{"formula": "H-decorated O vacancy near the interface of amorphous SiO₂ on amorphous InGaZnO₄", "case": "0.3 Å into the amorphous SiO2 from interface 1", "xc": "HSE06 hybrid DFT", "remark": "one site in one model; a nearby site is lower; a lower state of another sort isn't counted; the passivant doesn't stay bonded at the defect; binding against interstitial H probably comes from the glass's unlike sites, not an attraction; its depth differs with its charge; not checked against measurements", "energy to release H to an interstitial site 4.1 Å into amorphous SiO₂, Fermi level at mid-gap of amorphous InGaZnO₄ [eV]": 0.44}